## 4H-silicon carbide, complex of O incorporated on the C sublattice and a missing C atom (OC–VC), C_h–C_k site pair, M(q = +3) = 1 μ_B, M(q = +2) = 0 μ_B
HISS results
remark: one charge is never the lowest (negative U); the pair isn't bound at some charges; such values missed their lab check
PL FWHM (0 K, electron capture, initial charge +3): 0.44 eV

## non-crystalline In-Ga oxide of metal composition In:Ga = 1:5, O atom (neighbours Ga at 1.83 Å (which has 4 O), Ga at 1.87 Å (4 O), Ga at 1.89 Å (4 O)), quenched sample no. 4, free of defects, convolved with a 1 eV broadening function, energies calibrated on the observed peak of ZnO
LAK with a full core hole on r2SCAN geometries results
remark: such values missed their lab check; a learned potential made the glass
onset energy of the oxygen K-edge NEXAFS spectrum at the 0.25 Mb level: 533.11 eV
center of mass of the O K-edge XAS spectrum between 528 and 548 eV: 538.99 eV
1st peak energy in O K-XANES (of 4 peaks): 535.2 eV
O K-edge absorption peak energy (2nd of 4 peaks): 538.6 eV
oxygen K-edge NEXAFS peak position (3rd peak out of 4): 543.6 eV
location of the 4th of 4 maxima in the O K-edge absorption cross-section: 545.8 eV